Calculated properties

Task: estimate the vdW-DF3-opt1 result for an arsenic substitutional on nitrogen in Ti₄SnSiN₂ (P6̄m2, No. 187) (1 in 8).
Answer: average DOS within approximately ±0.4 eV of the Fermi level 0.623 states/eV per atom

Task: estimate the HSE06 result for Y3In4 (R-3).
Answer: average DOS within approximately ±0.4 eV of the Fermi level 0.527 states/eV per atom

Task: estimate the PBEsol result for Y₂PtSi₃ (yttrium platinum silicide) (Fmmm, No. 69).
Answer: average DOS within approximately ±0.4 eV of the Fermi level 0.355 states/eV per atom

Task: estimate the r²SCAN+SOC result for Hf substituting for V (site 1 of 3) in V5Mo (P-3m1) (1 in 30).
Answer: average DOS within approximately ±0.4 eV of the Fermi level 1.333 states/eV per atom

Q: What does r²SCAN give for Mn substituting for Ta (8-fold site) in Ta3Ru4Al (R-3m) (1 in 12)?
A: The average DOS within approximately ±0.4 eV of the Fermi level is 0.615 states/eV per atom and the largest local spin magnetic moment μ_spin is 4.067 μ_B.

Q: What does optB88-vdW give for a neutral W vacancy (site 1 of 3) in NbW3SSe7 (Pm) (24-atom cell) (remark: doubtful: the cell, or its vacuum, may be too small for this result)?
A: The average DOS within approximately ±0.4 eV of the Fermi level is 0.202 states/eV per atom.

Q: What does TASK give for a neutral hydrogen interstitial in Co₆ZrSi₄ (cobalt zirconium silicide) (P6̄m2, No. 187) (33-atom cell)?
A: The average DOS within approximately ±0.4 eV of the Fermi level is 0.568 states/eV per atom.

Q: What does r²SCAN+D3(BJ) give for Re substituting for Ge (site 2 of 3) in IrGe4 (P3121) (1 in 24)?
A: The average DOS within approximately ±0.4 eV of the Fermi level is 0.297 states/eV per atom.